[r2SCAN+rVV10] hydrogenated amorphous silicon nitride (SiN:H) with 20% H (modelled as Si44N62H26), one triplet O2 molecule, at one cell's bottleneck, in a ring of 7 Si and 7 N atoms, centred 1.92 Å from the nearest atom of the undisturbed glass, closest contact O to H 2.18 Å, at the transition state (remark: the glass is a bond-switching model; the search can miss sites where the gas takes an electron or reacts; for the intact gas, which may also react with the glass; the gas is partly an ion, which semilocal DFT favours): Bader charge q_mol of the molecule = -0.32 e, guest-to-free-molecule spin moment ratio = 0.84, molecular bond length = 1.258 Å, Δr_max of the host atoms = 0.75 Å, strain energy stored in the glass = 0.98 eV
[r2SCAN+rVV10] porous OSG (SiCOH) with CH3/Si = 2/3 (Si27C18O45H54 cell), one NH3 molecule, bottleneck of one cell, centre to nearest atom in the undisturbed glass: 1.75 Å, closest contact: H–H 2.25 Å, transition state (remark: the glass is a bond-switching model; one of the path's saddles is unconfirmed, so the barrier may be too low): Bader charge q_mol of the molecule = 0.01 e, longest intramolecular bond length = 1.020 Å, Δr_max of the host atoms = 1.29 Å, strain energy stored in the glass = 0.13 eV
[r2SCAN+rVV10] Al2O3 (amorphous), one H2 molecule, transition structure at the limiting constriction of one cell, 6 Al/6 O ring, centered 1.62 Å from the closest atom of the pristine network, d_min(H–Al) = 1.91 Å (remark: a learned potential made the glass): Bader charge q_mol of the molecule = -0.06 e, molecular bond length = 0.737 Å, Δr_max of the host atoms = 0.52 Å, strain energy stored in the glass = 0.84 eV
[r2SCAN+rVV10] SiO2 (amorphous), one CH4 molecule, lowest-energy interstitial site of one cell, centre 3 Å from the nearest pristine host atom, shortest contact with the host H···O 2.44 Å, static configuration (remark: a learned potential made the glass): Bader charge q_mol of the molecule = 0.00 e, longest intramolecular bond length = 1.093 Å, Δr_max of the host atoms = 0.09 Å, strain energy stored in the glass = 0.02 eV
[r2SCAN+rVV10] H-containing amorphous SiOCN (11 at.% H, simulated as Si40O40N18C10H14), one CH4 molecule, most stable site in a single supercell, center 2.6 Å from the nearest unperturbed host atom, shortest guest–host distance d(H–H) = 2.35 Å, static (remark: the glass is a bond-switching model): Bader charge q_mol of the molecule = 0.00 e, longest intramolecular bond length = 1.093 Å, Δr_max of the host atoms = 0.06 Å, strain energy stored in the glass = 0.00 eV
[r2SCAN+rVV10] hydrogenated amorphous silicon carbonitride (a-SiCN:H, 21 at.% H, Si46N32C26H28 cell), one H2 molecule, most stable site in a single supercell, center 2.42 Å from the nearest unperturbed host atom, shortest guest–host distance d(H–H) = 2.38 Å, static (remark: the glass is a bond-switching model; for the intact gas, which may also react with the glass): Bader charge q_mol of the molecule = 0.00 e, molecular bond length = 0.748 Å, Δr_max of the host atoms = 0.01 Å, strain energy stored in the glass = 0.00 eV
[r2SCAN+rVV10] organosilica glass (SiCOH) with equimolar CH3 and Si (model composition Si22C22O33H66), one CH4 molecule, bottleneck of one cell, centre to nearest atom in the undisturbed glass: 1.76 Å, closest contact: H–H 2.08 Å, transition state (remark: the glass is a bond-switching model; the gas only turns or shifts at the saddle; a lower path may be missing; the top is approximate, as no saddle converged): Bader charge q_mol of the molecule = 0.00 e, longest intramolecular bond length = 1.090 Å, Δr_max of the host atoms = 2.31 Å, strain energy stored in the glass = 0.55 eV
[r2SCAN+rVV10] amorphous HfO2, one H2 molecule, at one cell's lowest site, centred 1.44 Å from the nearest atom of the undisturbed glass, closest contact H to O 1.88 Å, at rest (remark: a learned potential made the glass; bonds of the glass change; for the intact gas, which may also react with the glass): Bader charge q_mol of the molecule = 0.00 e, molecular bond length = 0.762 Å, Δr_max of the host atoms = 1.12 Å, strain energy stored in the glass = 0.46 eV, residual deformation energy of the host after guest removal = 0.38 eV
[r2SCAN+rVV10] amorphous Si4O5N2, one triplet O2 molecule, at one cell's lowest site, centred 2.77 Å from the nearest atom of the undisturbed glass, closest contact O to O 2.81 Å, at rest (remark: a learned potential made the glass; the search can miss sites where the gas takes an electron or reacts): Bader charge q_mol of the molecule = -0.03 e, guest-to-free-molecule spin moment ratio = 0.99, molecular bond length = 1.225 Å, Δr_max of the host atoms = 0.07 Å, strain energy stored in the glass = 0.02 eV
[r2SCAN+rVV10] borophosphosilicate glass with three B and two P to 14 Si (modelled as Si28B6P4O75), one triplet O2 molecule, at one cell's lowest site, centred 3.11 Å from the nearest atom of the undisturbed glass, closest contact O to O 3.05 Å, at rest (remark: the glass is a bond-switching model; the search can miss sites where the gas takes an electron or reacts): Bader charge q_mol of the molecule = -0.01 e, guest-to-free-molecule spin moment ratio = 0.99, molecular bond length = 1.225 Å, Δr_max of the host atoms = 0.02 Å, strain energy stored in the glass = 0.00 eV
[r2SCAN+rVV10] GeS2 (amorphous), one H2 molecule, lowest-energy interstitial site of one cell, centre 3.29 Å from the nearest pristine host atom, shortest contact with the host H···S 3.15 Å, static configuration (remark: a learned potential made the glass): Bader charge q_mol of the molecule = -0.01 e, molecular bond length = 0.748 Å, Δr_max of the host atoms = 0.09 Å, strain energy stored in the glass = 0.00 eV
[r2SCAN+rVV10] silicon oxycarbide (amorphous, 9 at% C, 0 at% H, model formula Si42C10O64), one CH4 molecule, lowest-energy interstitial site of one cell, centre 3.15 Å from the nearest pristine host atom, shortest contact with the host H···O 2.77 Å, static configuration (remark: the glass is a bond-switching model): Bader charge q_mol of the molecule = 0.00 e, longest intramolecular bond length = 1.094 Å, Δr_max of the host atoms = 0.08 Å, strain energy stored in the glass = 0.00 eV